First-principles data

formula; symmetry; case; theory; remark; result
diamond cubic Si; Fd-3m; Sn on Si's site next to interstitial F, charge 0, spin 1/2, about Cs symmetry, nucleus: Si with 4 Si at 2.33 to 2.36 Å, 5.42 Å from the atom with the most spin, mean of 2 alike; DD-PBE0 on HSE06 geometries; "this charge is never the stable one; probably depends on the cell's size"; spin-up minus spin-down electron count in the atom's Voronoi cell 0.018 electrons
layered hexagonal (held flat) ZnO with Mg on 75% of the cation sites; -; stress-free, one quasi-random Mg36Zn12O48 cell; r2SCAN+rVV10; -; "effective coordination number of magnesium 4.9; mean bond length around Mg 2.033 Å; effective coordination number of zinc 4.8; mean bond length around Zn 2.048 Å; effective coordination number of oxygen 4.9; mean bond length around O 2.037 Å"